DFT results

According to transition-state theory on r²SCAN+rVV10, the reaction O-H* + MoOF4 → O-MoOF3* + HF on hydroxylated m-ZrO₂(1̄11) slab carrying 4.5 bridging OH per nm² (lateral cell area 1.33 nm², under 10 Pa of gas) (remark: this method missed its lab check on sticking probabilities; a lower path may exist) has a log10 of the reverse rate constant in s⁻¹ at 250 °C of 4.1 and a log10 of the reactive sticking probability at 250 °C of 0.0.
According to ωB97M-V//ωB97X-D3(BJ), the gas-phase dissociation HSO2⁺ (rearranged) → S(O)H + O⁺ (remark: not checked against measurements) has a ΔE of dissociation at 0 K of 9.73 eV.
According to B2GP-PLYP-D3(BJ)//ωB97X-D3(BJ), gas-phase Mn(CO)₃⁺ production via e⁻ + Mn(CO)₄ → Mn(CO)₃⁺ + CO + 2e⁻ (remark: not checked against measurements; a ground state's spin is unsure; spin-contaminated) has a thermodynamic threshold energy at 0 K of 8.64 eV.
At the PBEsol + non-self-consistent spin-orbit coupling on rescaled r²SCAN geometries level, a freestanding 0.43-nm-thick (0001)-oriented thin film of Os (osmium) in P6₃/mmc (conduction along [112̄0] at 300 K, 2 atomic planes thick) (remark: not checked against measurements) shows a ballistic conductance per unit width at E − EF = -0.2 eV of 7.61 G₀/nm, a ballistic conductance per unit width at E − EF = -0.1 eV of 8.09 G₀/nm, a ballistic conductance per unit width at E − EF = +0.1 eV of 9.74 G₀/nm and a ballistic conductance per unit width at E − EF = +0.2 eV of 10.4 G₀/nm.
According to r²SCAN, Ir (iridium) in Fm3̄m (under (111)[112̄] shear, all other stress components relaxed) has a minimum phonon frequency over q-points commensurate with a small supercell at a shear strain of 7% (excluding acoustic modes at Γ, imaginary given as negative) of 2.25 THz and a minimum phonon frequency over q-points commensurate with a small supercell at a shear strain of 10.5% (excluding acoustic modes at Γ, imaginary given as negative) of 0.82 THz.
At the r²SCAN+rVV10//rev-vdW-DF2 level, HI adsorbed on Rh(111) precovered with 6.0 I per nm² (1.01 nm² cell) (remark: the same calculation in rev-vdW-DF2 missed its lab check on clean surfaces; the slab's lower magnetic state isn't used) shows a surface binding energy of the adsorbate, Eb (negative if bound) of -0.72 eV.
According to GGA-PBEsol, the band of the O-H stretch of hydrogen-bonded OH bonded to Ta (one mode per cell) on a-Ta₂O₅ surface at a coverage of 4.7 OH/nm² (in-plane cell area of 1.3 nm²) (remark: not checked against measurements; one small patch, and a learned potential made the glass) has an out-of-plane IR intensity per cell of 0.1 km/mol.
At the ωB97M-V//ωB97X-D3(BJ) level, the gas-phase dissociative ionization e⁻ + SiCl3(OiPr) → SiCl3⁺ + OiPr + 2 e⁻ (remark: not checked against measurements) shows a thermodynamic threshold energy at 0 K of 12.90 eV.